| formula | space group | system | theory | result |
|---|---|---|---|---|
| Al1 B1 N1 P1 | P3m1 | uniaxially strained by -1% along [11̄00] | r²SCAN | ΔE vs. the undeformed cell 1.389 meV atom⁻¹; uniaxial stress (+ tensile, − compressive) -3.728 GPa |
| ordered Sn₀.₂₅Si₀.₇₅ | Pmma | uniaxially strained by -2% along [001] | GFN1-xTB (tight binding) | ΔE vs. the undeformed cell 1.693 meV atom⁻¹; uniaxial stress (+ tensile, − compressive) -1.217 GPa |
| ordered PbS₀.₄Se₀.₆ | I4/mmm | ε_biax = +3% in the (001) plane, all other strains zero | PET-OMAD-S (machine-learned potential) | ΔE vs. the undeformed cell 19.10 meV atom⁻¹; average in-plane normal stress (+ tensile, − compressive) 3.444 GPa |
| CsInBr2 | R-3m | +0.75% biaxial strain in the (0001) plane | rev-vdW-DF2 | ΔE vs. the undeformed cell 0.214 meV atom⁻¹; average in-plane normal stress (+ tensile, − compressive) 0.092 GPa |
| O6 Sc2 Sn1 Zn1 | R3 | uniaxial ε_[0001] = +2%, ε⊥ = 0 | MACE-MPA-0 (machine-learned potential) | ΔE vs. the undeformed cell 2.737 meV atom⁻¹; uniaxial stress (+ tensile, − compressive) 2.912 GPa |
| B1 C4 Cu1 N4 | P4̄3m | +2.4% (111) biaxial strain | r2SCAN+D3(BJ) | ΔE vs. the undeformed cell 3.151 meV atom⁻¹; average in-plane normal stress (+ tensile, − compressive) 1.502 GPa |
| Ge1 Sc2 Se6 Si1 | R3 | ε_biax = -4.5% in the (0001) plane, all other strains zero | MACE-MPA-0+D3(BJ) (machine-learned potential) | ΔE vs. the undeformed cell 40.72 meV atom⁻¹; average in-plane normal stress (+ tensile, − compressive) -6.946 GPa |
| hexagonal ZnTe | P6₃mc | [11̄00]–[112̄0] shear strain: +3.38% | bond-order (force field) | ΔE vs. the undeformed cell 2.039 meV atom⁻¹; shear stress σs 0.698 GPa |
| Cd1 Pb4 S3 Se2 | I4mm | +2.25% (110) biaxial strain | r²SCAN | ΔE vs. the undeformed cell 9.257 meV atom⁻¹; average in-plane normal stress (+ tensile, − compressive) 2.219 GPa |
| beta-As2Te3 | R-3m | -4.5% uniaxial strain along [0001] | r2SCAN+D3(BJ) | ΔE vs. the undeformed cell 5.464 meV atom⁻¹; uniaxial stress (+ tensile, − compressive) -1.439 GPa |
| K1 Li2 S4 Sb1 | I4̄2m | [110]–[001] shear strain: +3% | PBEsol | ΔE vs. the undeformed cell 0.964 meV atom⁻¹; shear stress σs 0.443 GPa |
| Hf1 O3 Sr1 | R3̄ | ε_biax = +2% in the (0001) plane, all other strains zero | PET-OMAD-S (machine-learned potential) | ΔE vs. the undeformed cell 12.37 meV atom⁻¹; average in-plane normal stress (+ tensile, − compressive) 6.579 GPa |
| Cd1 In2 O6 Sn1 | R3 | uniaxially strained by +1.5% along [11̄00] | PBEsol | ΔE vs. the undeformed cell 1.477 meV atom⁻¹; uniaxial stress (+ tensile, − compressive) 2.459 GPa |
| Ni8 Sn1 | I4/mmm | ε_biax = +3% in the (001) plane, all other strains zero | SevenNet-l3i5 (machine-learned potential) | ΔE vs. the undeformed cell 22.90 meV atom⁻¹; average in-plane normal stress (+ tensile, − compressive) 9.601 GPa |
| Ge1 Si2 | P3m1 | uniaxially strained by -2.4% along [0001] | PBEsol | ΔE vs. the undeformed cell 6.391 meV atom⁻¹; uniaxial stress (+ tensile, − compressive) -4.095 GPa |
| S1 Se3 Te1 Zn5 | Cm | -1% (001) biaxial strain | Stillinger-Weber (force field) | ΔE vs. the undeformed cell 1.702 meV atom⁻¹; average in-plane normal stress (+ tensile, − compressive) -1.177 GPa |
| w-BN | - | +0.5% (112̄0) biaxial strain | r²SCAN | ΔE vs. the undeformed cell 0.828 meV atom⁻¹; average in-plane normal stress (+ tensile, − compressive) 5.169 GPa |
| Rh1 Ru3 Sn8 | P422 | +1% (100) biaxial strain | MACE-MPA-0 (machine-learned potential) | ΔE vs. the undeformed cell 2.621 meV atom⁻¹; average in-plane normal stress (+ tensile, − compressive) 2.078 GPa |
| ordered Sc₀.₅Al₀.₅N | R3m | +2% (0001) biaxial strain | r²SCAN | ΔE vs. the undeformed cell 10.03 meV atom⁻¹; average in-plane normal stress (+ tensile, − compressive) 6.386 GPa |
| ordered MgSe₀.₄Te₀.₆ | I4̄m2 | uniaxial ε_[001] = +1.6%, ε⊥ = 0 | optB88-vdW | ΔE vs. the undeformed cell 1.110 meV atom⁻¹; uniaxial stress (+ tensile, − compressive) 0.756 GPa |
| Nb3 Rh1 | Pm3̄n | ε_biax = +2% in the (111) plane, all other strains zero | MACE-MPA-0 (machine-learned potential) | ΔE vs. the undeformed cell 17.54 meV atom⁻¹; average in-plane normal stress (+ tensile, − compressive) 7.728 GPa |
| RbO2Cl | Cmcm | -0.5% biaxial strain in the (001) plane | PBEsol | ΔE vs. the undeformed cell 0.118 meV atom⁻¹; average in-plane normal stress (+ tensile, − compressive) -0.188 GPa |
| Mg3HgSe4 | P-43m | +2.4% biaxial strain in the (111) plane | PET-MAD-S 1.6 (machine-learned potential) | ΔE vs. the undeformed cell 8.349 meV atom⁻¹; average in-plane normal stress (+ tensile, − compressive) 2.006 GPa |
| LuCuO2 | R-3m | +2% biaxial strain in the (10-10) plane | LDA | ΔE vs. the undeformed cell 9.975 meV atom⁻¹; average in-plane normal stress (+ tensile, − compressive) 5.792 GPa |